DFT results

With DFT (PBEsol), we obtain for Ga3V3N8 (space group P-6) (+3% uniaxial strain along [0001]) an atomic volume of 13.0 Å^3/atom.

With HSE06@PBE, we obtain for PbSrHfSnO6 (space group Pmmm) (on the lattice of BaSrHfSnO6) a computed bandgap of 4.62 eV.

With DFT (PBEsol), we obtain for NiBi2SnO6 (space group R3) a formation enthalpy of -1.28 eV per atom.

Calculations on AgInAsCl (space group P3m1) with PET-MAD-S 1.6 (machine-learned potential) (remark: without LO-TO splitting) yield a highest optical phonon frequency at Γ of 237 1/cm.

With GFN1-xTB (tight binding), we obtain for SiGe (space group Pmma) an atomic volume of 23.1 Å^3/atom.

With DFT (PBE), we obtain for TaAlB4 (space group Pmmm) an atomic volume of 8.9 Å^3/atom.

Calculations on Pb2SnHfO6 (space group P4/mmm) with DFT (PBE) yield an atomic volume of 14.4 Å^3/atom.

With DFT (PBE), we obtain for InVC2 (space group P63mc) a directionally averaged hole effective mass (harmonic mean) of 0.446 m_e.

With DFT (PBEsol), we obtain for CoAg (space group R-3m) a Fermi-level density of states of 1.127 states/eV per atom, a mean carrier speed at the Fermi energy of 3.392 10⁵ m/s, a degree of spin polarisation around EF of -74.76 %, a largest local spin magnetic moment μ_spin of 1.750 μ_B and a relative energy vs. the Cmmm polymorph of -53.82 meV atom⁻¹.

With DFT (LDA), we obtain for ordered Ca3Sn0.5Ge0.5O (space group P4/mmm) a bulk modulus K of 65 GPa.

Calculations on ordered LuGa0.5Al0.5O3 (space group Cm) with DFT (PBEsol) (remark: doubtful) yield a directionally averaged hole effective mass (harmonic mean) of 1.842 m_e.

With PBE+U, we obtain for AgMn2TlO4 (space group P63/mmc) a largest local spin magnetic moment μ_spin of 4.030 μ_B.

Calculations on RuCoSnAl (space group P4mm) (-2% biaxial strain in the (001) plane) with CHGNet 0.3.0 (machine-learned potential) yield a strain energy Es of 5.007 meV atom⁻¹ and an average in-plane stress (σxx + σyy)/2 (tensile > 0) of -2.845 GPa.

With DFT (PBE), we obtain for Mg14InSb (space group P-6m2) a D(E) averaged from about 0.4 eV below to about 0.4 eV above EF of 0.411 states/eV per atom.

With DFT (PBEsol), we obtain for Al2SnO5 (space group Pnma) an atomic volume of 11.8 Å^3/atom.

With WC, we obtain for In (space group Im-3m) a D(E) averaged from about 0.2 eV below to about 0.2 eV above EF of 0.462 states/eV per atom and a mean carrier speed at the Fermi energy of 15.06 10⁵ m/s.